## Ir(111) surface with a 1/4 ML (2×2) oxygen overlayer in fcc hollow sites, F atom (bonded to Ir of the surface; one of 3 alike) of reacted ClF3 (split into Cl (on Ir) and 3 × F (on Ir)), coverage 0.98 per nm²
r2SCAN+rVV10 results
remark: other products may be lower
bond length F-Ir (to the surface): 1.94 Å
height above the adsorbate-free surface's top heavy atom: 0.7 Å